At the TASK on r²SCAN geometries level, Pmc21 MgZnO₂ doped with 1.3×10^21 cm^-3 Cl on O sites (3.12% substitution) (ordered alloy, periodic array of neutral dopants, site beside 2 Mg and 2 Zn, at the undoped r2SCAN lattice, site symmetry m, no spin-orbit coupling) (remark: the same calculation in HSE06 missed its lab check; another form is close in energy, and other methods may prefer it) shows an EF − EV of 4.767 eV, a blue shift of the absorption edge of 1.000 eV, an electron effective mass from the plasma frequency of 0.521 mₑ and a bare free-carrier plasmon energy of 1.87 eV.
According to r²SCAN+rVV10//rev-vdW-DF2, the reaction Ru(EtCp)* → Ru(cyclo[C(CH2CH2)CHCHCHCH])* + H* on Al/Ru-terminated RuAl(110) (remark: this method puts whole depositions too far uphill; the slab's lower magnetic state isn't used) has an energy of reaction with all species adsorbed separately of -0.17 eV.
According to r²SCAN, NiSi₂ (Fm3̄m) (fluorite structure, (111)[112̄] shear, other stress components relaxed) (remark: this method missed its lab check) has a theoretical shear strength at the first true-stress peak of 13.8 GPa and a ratio of ideal shear strength to shear modulus of 0.335.
At the rev-vdW-DF2 level, the band of the Si-O stretch of O bonded to Mo and Si (mixed with the Mo-O stretch of O bonded to Mo and Si; one mode per cell) at the reacting site after the step O-MoOCl3* + NH3 → O-MoOCl2(NH2)* + HCl (earlier: MoOCl4 binds at O-H and loses Cl as HCl) on alpha-cristobalite SiO₂ (101) surface carrying 4.9 × 10¹⁴ single silanols/cm² (lateral cell size 1.6 nm²) (remark: the product may have lower forms) shows a mean bond length ⟨r⟩ of the stretching bonds of 1.634 angstrom.
At the PBEsol on HSE06 geometries level, the complex formed by a carbon-for-boron substitution and a silicon-for-boron substitution (C_B–Si_B) in h-BN (P6₃/mmc) (at the measured lattice, charge +1, spin 1/2, about C1 symmetry, nucleus: Si with 3 N at 1.68 to 1.74 Å, part of the defect and with the most spin) (remark: the isotropic part lacks core polarization) shows a ²⁹Si isotropic hyperfine coupling constant of -842 MHz and an anisotropic ²⁹Si hyperfine constant b (A∥ = a + 2b) of -55.9 MHz.
At the r²SCAN on r²SCAN+rVV10 geometries level, a surface Ti atom (bonded to 5 O, and to Cl of the adsorbate; 0.7 Å below the adsorbate-free surface's top heavy atom) beside intact adsorbed AlMe2Cl on clean anatase TiO₂(101) surface (coverage 0.86 × 10¹⁴ cm⁻²) shows a ground-state QTAIM charge of Ti of 2.29 e.
At the LAK ΔSCF on r²SCAN geometries level, the nearest metal to an H on metal at interstitial H (charge -1) in amorphous InGaO_x (In/Ga = 2/1) (remark: not checked against measurements; a learned potential made the glass; some sites include a lasting rearrangement of the glass; most sites probably have a lower form) shows a 1σ of the In 3d CLS (N = 21 sites with In as that atom) of 0.28 eV.
At the transition-state theory with Eckart tunneling on PBE0-D3(BJ)//ωB97X-D3(BJ) level, the bimolecular gas-phase exchange RhF₆ + Zn(C₂H₅)₂ → Rh(C₂H₅)F₅ + Zn(C₂H₅)F (remark: not checked against measurements; in ωB97M-V at 300 °C it's limited by collisions, so only an upper bound; overstated, as the saddle lies below the reactants; the pair may be trapped as a complex; another path may be far faster) shows a log10 rate constant (cm3 molecule-1 s-1, 100 °C, high-P limit) of -9.6, a log10 rate constant (cm3 molecule-1 s-1, 200 °C, high-P limit) of -9.6, a log10 rate constant (cm3 molecule-1 s-1, 300 °C, high-P limit) of -9.5 and a log10 rate constant (cm3 molecule-1 s-1, 400 °C, high-P limit) of -9.5.
According to LAK on r²SCAN geometries, an O atom (bonded to 2 In and 1 Ga at 1.81 to 2.17 Å) in amorphous InGaO_x (In/Ga = 1/1) (sample 6, generated by quenching, no defect introduced) (remark: such values missed their lab check; a learned potential made the glass) has a ¹⁷O NMR quadrupolar coupling parameter C_Q of 4.32 MHz.
According to r²SCAN+rVV10, P42/nmc tetragonal Hf₀.₅Zr₀.₅O₂ containing 6.25% scandium and 6.25% phosphorus on the metal sites (unstressed, disorder represented by a single Hf₁₄Zr₁₄Sc₂P₂O₆₄ quasirandom cell) (remark: the tetragonal cell is distorted, and is tetragonal only on average) has a CN_eff(P) of 4.0, a mean bond length at P sites of 1.560 angstrom, a CN_eff(O) of 3.0 and a mean bond length at O sites of 2.056 angstrom.
At the rev-vdW-DF2 level, SiH₃* on Cl-precovered Rh(211), 5.6 Cl nm⁻² (simulation cell of 1.07 nm² in the surface plane) (remark: this method missed its lab check on clean surfaces; an adsorbed state may be short-lived; a bond is so stretched that an adsorbate may be little more than its pieces) shows a change in adsorption energy relative to the clean surface (positive = weaker binding) of 0.40 eV.
At the r²SCAN level, an In atom (bonded to 6 O; 3.31 Å from the defect) at interstitial H (charge -1; as H on metal; nearest metals In at 1.8 Å, In at 1.9 Å, Zn at 3.0 Å, In at 3.2 Å and Ga at 3.2 Å) in amorphous In-Ga-Zn-O (In:Ga:Zn = 3:2:1) (remark: not checked against measurements; a learned potential made the glass; usually not the lowest form at this charge; includes a lasting rearrangement of the glass; without the cell's charged background, about 0.2 eV higher per unit of positive charge; with the core hole its sign may differ) shows an initial-state chemical shift of the In 1s binding energy from its mean in the defect-free film of 0.52 eV and an initial-state In 1s core-level binding energy shift relative to the same atom in the defect-free structure of -0.08 eV.
According to r²SCAN, an extra Ni atom in amorphous Zn2SiO4 (charge +1, Fermi level at mid-gap, mean over cells' lowest sites) (remark: not checked against measurements; a learned potential made the glass) has an incorporation energy with respect to bulk Ni of 0.54 eV and an incorporation energy relative to an isolated Ni atom of -4.05 eV.
At the optB88-vdW//rev-vdW-DF2 level, the reaction Ti(N(CH3)2)3Cp(g) + 1/2 Si2Cl6(g) → TiSi(s) + 4 C2H4(g) + 3 HCN(g) + 1/2 H2(g) + 3 HCl(g) (remark: this method missed its lab check, putting depositions too far uphill) shows an electronic contribution to the reaction energy of 10.37 eV, a Gibbs reaction energy at 200 °C, all gases at 1 bar each of 2.92 eV, a Gibbs reaction energy at 300 °C, all gases at 1 bar each of 1.56 eV and a Gibbs reaction energy at 400 °C, all gases at 1 bar each of 0.21 eV.
At the optB88-vdW//rev-vdW-DF2 level, the reaction 10/3 Al(CH3CH(CH2)CH3)3(g) + RuCl4(g) → RuAl2(s) + 4/3 AlCl3(g) + 10 CH3C(CH2)CH3(g) + 5 H2(g) (remark: this method missed its lab check, putting depositions too far uphill) shows an electronic contribution to the reaction energy of -0.69 eV, a Gibbs reaction energy at 200 °C, all gases at 1 bar each of -10.40 eV, a Gibbs reaction energy at 300 °C, all gases at 1 bar each of -12.11 eV and a Gibbs reaction energy at 400 °C, all gases at 1 bar each of -13.84 eV.
According to ωB97X-D3(BJ), gaseous Re(C2H5)F5 has a magnitude of the dipole moment of 3.34 D.